DFT results

Q: What does detailed balance with unit sticking on rev-vdW-DF2 give for RhCl(PF3)2 on MnP-type RhSi(011), Si-terminated, in the b < a < c axis setting (remark: this method missed its lab check on binding energies)?
A: The base-10 logarithm of the desorption rate constant in s⁻¹ at 200 °C is -22.0, the base-10 logarithm of the desorption rate constant in s⁻¹ at 300 °C is -15.1 and the base-10 logarithm of the desorption rate constant in s⁻¹ at 400 °C is -10.3.

Task: estimate the rev-vdW-DF2 on r2SCAN+rVV10 geometries result for one Kr atom in hydrogenated a-C containing 36 atom % H (C96H54 supercell) (remark: not checked against measurements; the glass is a bond-switching model).
Answer: solution energy at the most stable site (relative to the free gas, negative if bound, median of 5 cells) -0.26 eV

Q: What does HSE06 ΔSCF on r2SCAN+rVV10 geometries give for a surface Zn atom (bonded to 3 O, and to Cl of the adsorbate; 0.1 Å above the adsorbate-free surface's top heavy atom; one of 4 alike) beside the adsorbed product of the step HfCl3* → HfCl2* + Cl* (earlier: HfCl4 dissociates at its bond to Cl) on bare (10-10) facet of hexagonal wurtzite ZnO (coverage 0.75 per nm²) (remark: its lab check passed, but had no case like this; the product may have lower forms)?
A: The zinc 2p3/2 core-electron binding energy shift (ΔCEBE) from the same level in the substrate is 0.68 eV.

Q: What does transition-state theory on optB88-vdW//r2SCAN+rVV10 give for the reaction C7H5O2* + H* → PhCOOH at a full inhibitor layer of benzoic acid (bound by PhCOOH + NH2* → C7H5O2* + NH3; 4.3 per nm²) on amorphous Si3N4 with 4.3 NH2 and 4.3 NH per nm² (1.16 nm² cell) (remark: r2SCAN+rVV10 missed its lab check on layers' densities and losses; its edge-sharing tetrahedra may be unusually reactive; one patch of a glass that a learned potential made; other bonds change too; the slab has a lower form)?
A: The Arrhenius-form activation energy for release of the gaseous product from the surface at 250 °C is 1.22 eV and the log10 of the first-order rate constant for desorption of the gaseous product in s⁻¹ at 250 °C is 6.2.

Q: What does r2SCAN give for Fe on Al's site at the prismatic stacking fault on (11-20) in AlN (P63mc) (with a shift of 1/2[1-101], charge 0) (remark: not checked against measurements)?
A: The segregation energy at the site closest to the fault plane (negative = bound) is -0.179 eV.

Task: estimate the HSE06 (partly with r2SCAN force constants) + T-matrix and Boltzmann transport result for interstitial Cu in α-Al2O3 (R-3c) (charge +1, no free-carrier scattering, 1e20 defects/cm³, averaged over directions) (remark: the same calculation in r2SCAN missed its lab check on dopants that give free carriers; the defect's scattering is probably a little low).
Answer: relative reduction in κph (300 K) 24 % and defect contribution to the thermal resistivity at 300 K 8.4 m K/kW

Q: What does harmonic transition-state theory on rev-vdW-DF2 give for the reaction AlF3* → AlF2* + F* on Al-terminated γ-TiAl(110) (remark: this method missed its lab check on barriers)?
A: The decadic logarithm of the forward rate coefficient in s⁻¹ at 200 °C is 5.8, the decadic logarithm of the forward rate coefficient in s⁻¹ at 300 °C is 7.1, the decadic logarithm of the forward rate coefficient in s⁻¹ at 400 °C is 8.0, the log10 of the backward rate constant in site⁻¹ s⁻¹ at 300 °C and unit coverages is 10.9 and the common logarithm of the reaction probability per molecule striking the surface from the gas at 300 °C is 0.0.

Task: estimate the r2SCAN result for an O atom (bonded to 1 In, 1 Ga and 1 Zn; 2.73 Å from the defect) at interstitial H (charge -1; as H on metal; nearest metals Zn at 1.6 Å, In at 2.1 Å, Zn at 2.6 Å, Zn at 2.7 Å and Zn at 3.1 Å) in amorphous In-Ga-Zn oxide (In:Ga:Zn = 3:1:2) (remark: such values missed their lab check; a learned potential made the glass; usually not the lowest form at this charge).
Answer: ¹⁷O quadrupolar coupling constant C_Q 4.26 MHz and EFG asymmetry parameter η 0.47

Q: What does B2GP-PLYP-D3(BJ)//ωB97X-D3(BJ) give for the gas-phase dissociative electron attachment e⁻ + ScMe2(OH) → ScMe2 + OH⁻ (remark: not checked against measurements)?
A: The thermodynamic threshold (T = 0 K) is 3.85 eV.

Q: What does LAK on r2SCAN geometries give for an O atom (bonded to 1 Ga and 2 Zn; 3.24 Å from the defect) at interstitial H (charge +1; as a hydroxyl; nearest metals In at 2.5 Å, Ga at 2.6 Å, Ga at 2.7 Å, Zn at 2.7 Å and In at 3.0 Å) in a-InGaZnO4 (remark: such values missed their lab check; a learned potential made the glass)?
A: The ¹⁷O quadrupolar coupling constant C_Q is 4.50 MHz.

Task: estimate the PBEsol + Landauer transport result for 3 atomic planes of B1 TaN(111), Ta-terminated, between CsCl-type RuAl(110) electrodes (listed from the bottom up, matched at 8:12:8 surface cells, strained by up to 3%, each crystal's close-packed rows turned from the last one's by 7° then 7°) (remark: the same calculation in r2SCAN missed its lab check on sharp joins of pure metals; an idealized interface).
Answer: AR 2.59 fΩ m², ⟨R⟩, average electron reflection probability 77.9 % and Landauer G/A 0.3012 ×10¹⁵ S/m²

Task: estimate the HSE06 on r2SCAN geometries result for a Zn atom (bonded to 4 O; to 3 O without the defect; 3.58 Å from the defect) at interstitial H (charge -1; as H on metal; nearest metals In at 1.8 Å, In at 1.9 Å, Zn at 3.1 Å, In at 3.3 Å and Ga at 3.3 Å) in amorphous In-Ga-Zn oxide (In:Ga:Zn = 4:1:1) (remark: such values missed their lab check; a learned potential made the glass; usually not the lowest form at this charge).
Answer: C_Q (e²qQ/h) of ⁶⁷Zn -18.4 MHz

Task: estimate the r2SCAN+rVV10 + transition-state theory with a kT/h prefactor result for Si dangling bond back-bonded to two N and one O near the Si4O5N2/Si(001) interface (1.9 Å into the amorphous Si4O5N2 from interface 1, total charge 0, reaction: Si-H + H′2 → Si-H′ + HH′) (remark: one path at one site in one model; not checked against measurements).
Answer: lg(kf/s⁻¹), ZPE-corrected, at 125 °C -22.4, lg(kf/s⁻¹), ZPE-corrected, at 400 °C -7.8, zero-point-corrected log10 of the reverse reaction rate in s⁻¹ at 125 °C -22.8 and zero-point-corrected log10 of the reverse reaction rate in s⁻¹ at 400 °C -8.0

Q: What does r2SCAN molecular dynamics give for one impact of a neutral 15 eV Ar atom on fluorinated (-111) surface of monoclinic HfO2 with 18.3 fluorine atoms per square nanometer (incident along the normal, aimed at a point 0.1 Å from the highest Hf atom, on a line that passes 0.54 Å from F 1.8 Å above the top and 0.10 Å from Hf at the top, slab at 0 K, depths below the host's highest atom, negative above it) (remark: the total energy wasn't well conserved; one trajectory, not a mean)?
A: The projectile kinetic energy at 1.3 fs is 15.01 eV, the projectile kinetic energy at 8.9 fs is 14.87 eV, the projectile kinetic energy at 16.7 fs is 13.20 eV, the projectile kinetic energy at 23.8 fs is 7.54 eV, the projectile kinetic energy at 28 fs is 4.44 eV and the projectile kinetic energy at 44.1 fs is 2.80 eV.

Task: estimate the CCSD(T)//ωB97X-D3(BJ) result for the gas-phase dissociative electron attachment e⁻ + Rh(CNMe) → Rh⁻ + CNMe (CNMe: methyl isocyanide) (remark: not checked against measurements; some of this molecule's thresholds have a large triples correction; an atom's spin-orbit lowering may be too small).
Answer: thermodynamic threshold (T = 0 K) 1.01 eV

Task: estimate the r2SCAN+rVV10 result for the reaction Si-O + HBr → Si-Br + H-O of one molecule with one Si-O bond in organosilicate glass (SiCOH) with CH2 as a quarter of its bridges (modelled as Si32C16O48H32) (at one 1.62 Å bond picked for a low product, with the attacked Si bonded to 4 O, and the leaving O to 2 Si at an angle of 131° to the bond) (remark: the glass is a bond-switching model).
Answer: zero-point contribution to the precursor-state energy (referenced to the gas-phase molecule and pristine glass) 0.05 eV and ΔZPE of reaction (vs. free molecule + bare glass) 0.14 eV

Task: estimate the HSE06 ΔSCF on r2SCAN+rVV10 geometries result for a C atom (in C4H11O2Si; bonded to 3 H and O) of the adsorbed product of the step O-Si(nPr)(OMe)2* + H2O → O-Si(nPr)(OH)(OMe)* + MeOH (earlier: Si(nPr)(OMe)3 binds at O-H and loses OMe as MeOH) on OH-terminated α-cristobalite SiO2(101) bearing 4.9 single Si–OH groups per square nanometer (coverage 0.61 per nm²) (remark: not checked against measurements; the product may have lower forms).
Answer: core-level C 1s binding-energy shift (relative to C bonded to 3 H and O in gaseous Si(nPr)(OMe)3) -0.20 eV

Task: estimate the r2SCAN+rVV10 result for planar-constrained hexagonal h-AlN with 16.7% of the cations replaced by Y (clamped to the wurtzite phase's (0001) plane at +3% biaxial strain, one quasi-random Al40Y8N48 cell).
Answer: effective coordination number of Al 3.8, average bond length lav of Al 1.909 Å, effective coordination number of Y 4.7, average bond length lav of Y 2.197 Å, effective coordination number of N 3.7 and average bond length lav of N 1.929 Å

Q: What does r2SCAN+rVV10 give for the reaction MoO2Cl2 → MoO2Cl* + Cl* at a full inhibitor layer of butylamine (bound by BuNH2 → C4H10N* + ½ H2; 5.9 per nm²) on clean (110) facet of Mo (1.54 nm² cell) (remark: not checked against measurements; the inhibitors move aside, over an unknown barrier)?
A: The ΔEr for forming the adsorbed products from the non-interacting reactants is -3.00 eV.

Task: estimate the HSE06 result for P on Se's site in As2Se3 (C2/m) (on the 4i site with 3 As neighbours at a mean 2.64 Å, with the pure elements as reservoirs) (remark: not checked against measurements).
Answer: defect formation energy with EF halfway between the VBM and CBM 0.59 eV, equilibrium charge state for a mid-gap Fermi level -1 e, charge-state +1 formation energy (EF at the VB maximum) 0.65 eV and charge-state -1 formation energy (EF at the VB maximum) 1.10 eV

Task: estimate the rev-vdW-DF2 result for solid Zr(C5H5)2(CH6B)2 (CH6B has SMILES [BH3-]C) (molecular crystal, space group Pna21, 4 formula units per primitive cell) (remark: this method missed its lab check on differences between like compounds; this functional's sublimation energies depend on the pseudopotentials).
Answer: sublimation energy excluding zero-point and thermal contributions 125.1 kJ mol⁻¹, sublimation enthalpy at 298 K from the static energy with a −2RT correction 120.2 kJ mol⁻¹, static sublimation energy without molecular relaxation 130.7 kJ mol⁻¹ and negative of the intramolecular strain energy in the crystal -5.6 kJ mol⁻¹

Q: What does PBEsol (partly with r2SCAN force constants) + T-matrix and Boltzmann transport give for P on C's site in 3C-SiC (F-43m) (charge +1, no free-carrier scattering) (remark: the same calculation in r2SCAN missed its lab check on dopants that give free carriers; the defect's scattering is probably a little low; may not be converged in the phonon mesh)?
A: The κph (T = 300 K, n_def = 1 × 10¹⁷ cm⁻³) is 482 W m⁻¹ K⁻¹, the κ_lat(300 K) at a defect concentration of 1×10¹⁸ cm⁻³ is 476 W m⁻¹ K⁻¹, the lattice thermal conductivity at 300 K for a defect concentration of 1 × 10¹⁹ cm⁻³ is 434 W m⁻¹ K⁻¹, the lattice thermal conductivity at 300 K for a defect concentration of 1 × 10²⁰ cm⁻³ is 300 W m⁻¹ K⁻¹ and the phonon heat conductivity for 1 × 10²¹ defects per cubic centimeter at 300 K is 157 W m⁻¹ K⁻¹.

Q: What does PBEsol on r2SCAN+rVV10 geometries give for RP-phase Ba3Hf2O7 (stress-free, space group I4/mmm, the ideal Ruddlesden-Popper cell's axes a ≤ b) (remark: not checked against measurements)?
A: The site-averaged aa component of the O Born effective charge tensor is -2.78 e, the mean O BEC along b is -2.78 e and the average dynamical effective charge of oxygen in the c direction is -2.78 e.

Task: estimate the ωB97M-V without VV10//ωB97X-D3(BJ) result for gaseous AlCl2(OH2) (name: aquadichloroaluminium).
Answer: permanent dipole moment (PDM) 4.00 D

Q: What does RPBE give for Cl at the Σ5 (001) twist grain boundary in fcc Rh (1.38 solute atoms per nm²) (remark: the same calculation in r2SCAN missed its lab check)?
A: The strongest-binding-site segregation energy, relative to the most stable site in bulk Rh (negative if bound) is -1.39 eV.

Q: What does PBEsol give for zinc blende AlN with Ca on 12.5% of the cation sites and Si on 12.5% of the cation sites (stress-free, one quasi-random Al36Ca6Si6N48 cell) (remark: not checked against measurements)?
A: The a is 4.449 Å.

Task: estimate the HSE06 on r2SCAN+rVV10 geometries result for an unsupported 4-cation-layer Hf0.5Zr0.5O2 (100) slab cleaved from the tetragonal P42/nmc phase (indexed on a 3.6 × 3.6 × 5.2 Å cell, Hf and Zr in alternate planes, bare) (remark: not checked against measurements; the film left that phase as it relaxed, and what it became depends on the search).
Answer: slab energy in excess of the bulk crystal divided by the total area of both surfaces 1.092 J m⁻², energy with respect to the bulk monoclinic (P21/c) phase 756.6 meV per cation and magnitude of the vacuum-level step across the film 0.00 eV

Q: What does PBE0-D3(BJ) give for the gas-phase reaction GeHEt3 → GeHEt2 + Et?
A: The reactant Ge-C distance to the leaving group is 1.960 Å, the cumulative Wiberg-Mayer bond order of the leaving ligand to the remaining fragment is 0.91, the relaxed force constant of the dissociating bond is 247 N/m, the net charge on the dissociating ligand in the undissociated reactant from Bader analysis is -0.38 e and the vertical electronic dissociation energy (unrelaxed fragments) is 354 kJ mol⁻¹.

Q: What does transition-state theory with Eckart tunneling on PBE0-D3(BJ)//ωB97X-D3(BJ) give for the GeCl + SiH3Cl abstraction channel of the gas-phase GeCl2 + SiH3 reaction (remark: overstated, as the saddle lies below the reactants)?
A: The log10 of the high-pressure-limit rate constant (cm³ molecule⁻¹ s⁻¹) at 100 °C is -9.4, the log10 of the high-pressure-limit rate constant (cm³ molecule⁻¹ s⁻¹) at 200 °C is -9.4, the log10 of the high-pressure-limit rate constant (cm³ molecule⁻¹ s⁻¹) at 300 °C is -9.6 and the log10 of the high-pressure-limit rate constant (cm³ molecule⁻¹ s⁻¹) at 400 °C is -10.0.

Q: What does r2SCAN-D4//ωB97X-D3(BJ) give for dissociative electron capture by gaseous MoO2Cl2(AsH3) to form the MoO2Cl2⁻ anion and neutral AsH3 (remark: not checked against measurements)?
A: The thermodynamic threshold (T = 0 K) is -2.38 eV.

Q: What does PBE0-D3(BJ)//ωB97X-D3(BJ) give for the gas-phase reaction CH3C(O)OH + Si(NH2)(OSiH3)3 → NH3 + Si(OSiH3)3(OC(O)(CH3)) (second reactant: a molecular model of an amino group on oxide; surface modeled: silicon oxynitride) (remark: not checked against measurements)?
A: The enthalpy change of the reaction at 298 K is -39.5 kJ mol⁻¹.

Task: estimate the HSE06 result for O-site Se in baddeleyite (O2Zr) (in its lowest form at each charge) (remark: not checked against measurements).
Answer: ε(0/−) − Ev 5.04 eV, shift per unit pressure of the (0/-1) defect level measured from the valence band edge, ET − EV 12 meV/GPa and pressure coefficient of the depth of the (0/-1) charge transition level below the conduction band edge -16 meV/GPa